Simulation summary

## bare TiN(100), surface N atom (bonded to 5 Ti, and to B of the adsorbate; level with the adsorbate-free surface's top heavy atom) beside the adsorbed product of the step BCl3 → BCl2* + Cl*, coverage 0.86 per nm²
r2SCAN ΔSCF on r2SCAN+rVV10 geometries results
remark: its lab check passed, but had no case like this; the product may have lower forms
core-level N 1s binding energy (from the Fermi level, calibrated to one measured line): 397.52 eV
core-level N 1s binding-energy shift (relative to the substrate's own line): 0.30 eV
initial-state part of the N 1s shift (relative to the substrate's own line): 0.04 eV
final-state (screening) part of the N 1s shift (relative to the substrate's own line): 0.26 eV

## bare C54-TiSi2(001), N atom (in C6H18N3Ti; bonded to 2 C and Ti) of reacted TiCp(NMe2)3 (split into C6H18N3Ti (on Si and Ti) and C5H5 (on Ti)), coverage 0.64 per nm²
r2SCAN ΔSCF on r2SCAN+rVV10 geometries results
remark: its lab check passed, but had no case like this; the thin slab distorts; the surface is metastable, as it has a lower form; other products may be lower; a charge-transfer final state, so the main line may lie higher
core-level N 1s binding energy (from the Fermi level, calibrated to one measured line): 397.88 eV

## hydroxylated wurtzite ZnO(10-10), with 3.0 terminal OH, 3.0 bridging OH and 3.0 H2O per nm², N atom (in C6H18N3Sn; bonded to 2 C and Sn; one of 2 alike) of the adsorbed product of the step O-H* + Sn(NMe2)4 → O-Sn(NMe2)3* + HNMe2, coverage 0.75 per nm²
PBEsol ΔSCF on r2SCAN+rVV10 geometries results
remark: its lab check passed, but had no case like this; the product may have lower forms
core-level N 1s binding energy (from the vacuum level of the adsorbate-free surface, calibrated to one measured line): 402.38 eV

## bare (110) face of In0.5Ga0.5As, N atom (bonded to 3 H, and to Ga of the surface) of intact adsorbed NH3, adsorption density 0.69 nm⁻²
PBEsol ΔSCF on r2SCAN+rVV10 geometries results
remark: its lab check passed, but had no case like this; the alloy is an ordered stand-in
core-level N 1s binding energy (from the vacuum level of the adsorbate-free surface, calibrated to one measured line): 405.18 eV

## pristine Cu(111), N atom (in a molecule with no bond to the surface; bonded to 3 C) of intact adsorbed NEt3, adsorption density 1.14 nm⁻²
RPBE ΔSCF on r2SCAN+rVV10 geometries results
remark: its lab check passed, but had no case like this; a charge-transfer final state, so the main line may lie higher
core-level N 1s binding energy (from the Fermi level, calibrated to one measured line): 398.95 eV

## bare AlN(10-10), surface N atom (bonded to 2 Al, and to C of the adsorbate; 0.1 Å above the adsorbate-free surface's top heavy atom; one of 2 alike) beside reacted hexafluorobutadiene (split into 3 × F (on Al) and C4F3 (on Al and N)), coverage 1.08 per nm²
r2SCAN ΔSCF on r2SCAN+rVV10 geometries results
remark: its lab check passed, but had no case like this; other products may be lower
core-level N 1s binding energy (from the vacuum level of the adsorbate-free surface, calibrated to one measured line): 403.15 eV
core-level N 1s binding-energy shift (relative to the substrate's own line): 2.04 eV
initial-state part of the N 1s shift (relative to the substrate's own line): 1.58 eV
final-state (screening) part of the N 1s shift (relative to the substrate's own line): 0.46 eV

## hydroxyl-covered monoclinic HfO2(-111) with OH densities of 2.3 nm⁻² (terminal) and 2.3 nm⁻² (bridging), N atom (in C4H13N2OZr; bonded to 2 C and Zr, and to Hf of the surface; one of 2 alike) of the adsorbed product of the step O-Zr(NMe2)3* + H2O → O-Zr(NMe2)2(OH)* + HNMe2 (earlier: Zr(NMe2)4 binds at O-H and loses NMe2 as HNMe2), adsorption density 0.76 nm⁻²
HSE06 ΔSCF on r2SCAN+rVV10 geometries results
remark: its lab check passed, but had no case like this; the product may have lower forms
core-level N 1s binding energy (from the vacuum level of the adsorbate-free surface, calibrated to one measured line): 403.20 eV

## α-cristobalite SiO2(101) with 4.9 single silanols per nm², N atom (in a molecule with no bond to the surface; bonded to 3 C and Al) of intact adsorbed AlH3(NMe3), coverage 0.61 per nm²
r2SCAN ΔSCF on r2SCAN+rVV10 geometries results
remark: its lab check passed, but had no case like this
core-level N 1s binding energy (from the vacuum level of the adsorbate-free surface, calibrated to one measured line): 406.74 eV

## p(2×2) asymmetric-dimer reconstruction of clean Ge(100), N atom (bonded to 2 C and Hf, and to Ge of the surface; one of 2 alike) of intact adsorbed HfCp(NMe2)3, adsorption density 0.78 nm⁻²
r2SCAN ΔSCF on r2SCAN+rVV10 geometries results
remark: its lab check passed, but had no case like this; partly dissociated, with a bond stretched by over 18%
core-level N 1s binding energy (from the vacuum level of the adsorbate-free surface, calibrated to one measured line): 403.83 eV

## bare Ir(111), N atom (bonded to H and 2 C, and to Ir of the surface) of intact adsorbed HNEtMe, coverage 0.98 per nm²
RPBE ΔSCF on r2SCAN+rVV10 geometries results
remark: its lab check passed, but had no case like this
core-level N 1s binding energy (from the Fermi level, calibrated to one measured line): 399.78 eV

## bare (0001) β-Si3N4, surface N atom (bonded to H and 2 Si; 0.3 Å below the adsorbate-free surface's top heavy atom) beside reacted SiMe2(NMe2)2 (split into C6H17N2Si (on N and Si) and H (on N)), adsorption density 0.67 nm⁻²
HSE06 ΔSCF on r2SCAN+rVV10 geometries results
remark: its lab check passed, but had no case like this; the surface is metastable, as it has a lower form; other products may be lower
core-level N 1s binding energy (from the vacuum level of the adsorbate-free surface, calibrated to one measured line): 403.61 eV
core-level N 1s binding-energy shift (relative to the substrate's own line): 0.95 eV

## Si0.5Ge0.5(100) with Si–OH and Ge–H on every dimer, alternating sides along the dimer row, N atom (in C11H24N3Zr; bonded to 2 C and Zr; one of 2 alike) of reacted ZrCp(NMe2)3 (turned into C11H24N3Zr (with H from the slab, on O)), adsorption density 0.82 nm⁻²
PBEsol ΔSCF on r2SCAN+rVV10 geometries results
remark: its lab check passed, but had no case like this; one random arrangement of the alloy; other products may be lower
core-level N 1s binding energy (from the vacuum level of the adsorbate-free surface, calibrated to one measured line): 401.90 eV

## hydroxyl-covered anatase TiO2(001) with a terminal OH density of 4.7 × 10¹⁴ cm⁻², N atom (bonded to C and N, and to Ti of the surface) of intact adsorbed 1,2,4-triazole, adsorption density 0.78 nm⁻²
r2SCAN ΔSCF on r2SCAN+rVV10 geometries results
remark: the real surface's full reconstruction is left out
core-level N 1s binding energy (from the vacuum level of the adsorbate-free surface, calibrated to one measured line): 405.76 eV

## bare cubic TaN(100), distorted, N atom (bonded to 2 C and Sn; N-C 1.43 to 1.44 Å, N-Sn 2.13 Å) of intact adsorbed Sn(NMe2)4, coverage 0.65 per nm²
PBEsol ΔSCF on r2SCAN+rVV10 geometries results
remark: its lab check passed, but had no case like this; the thin slab distorts; the surface is metastable, as it has a lower form; the slab is probably too thin, so it may be 0.4 eV off; at best metastable, as a reacted form is lower
core-level N 1s binding energy (from the Fermi level, calibrated to one measured line): 398.79 eV
core-level N 1s binding-energy shift (relative to the substrate's own line): 0.15 eV

## hexagonal La2O3(0001) hydroxylated to 10.0 OH groups/nm², N atom (in C12H29N3Ta; bonded to 2 C and Ta; one of 2 alike) of the adsorbed product of the step O-H* + Ta(NtBu)(NEt2)3 → O-Ta(NtBu)(NEt2)2* + HNEt2, adsorption density 0.83 nm⁻²
HSE06 ΔSCF on r2SCAN+rVV10 geometries results
remark: its lab check passed, but had no case like this; one of several forms of this termination; the surface is metastable, as it has a lower form; the product may have lower forms; a little less sure, as it converged slowly
core-level N 1s binding energy (from the vacuum level of the adsorbate-free surface, calibrated to one measured line): 401.27 eV

## TiN(111)/orthorhombic Hf0.5Zr0.5O2/TiN(111) stack, N atom (bonded to 6 Ti at 2.13 to 2.17 Å; 3.0 Å from the defect's centre; 3.5 Å into the electrode from the electrode's outer plane that the polarization points towards) at O on N's site (3.5 Å into the electrode from the electrode's outer plane that the polarization points towards) in a stack
LAK ΔSCF on r2SCAN geometries results
remark: atoms' shifts narrowly missed their lab check; one small model of the interface; the stack's own moments are left out
core-level N 1s binding energy (from the Fermi level, calibrated to one measured line): 397.05 eV
core-level N 1s binding-energy shift (relative to the mean line inside the electrode without the defect): 0.06 eV